{"compound": "TiFe3PtNi", "space_group": "Amm2, no. 38", "method": "GGA-PBEsol", "remark": "doubtful", "net spin moment [μ_B/atom]": 1.0}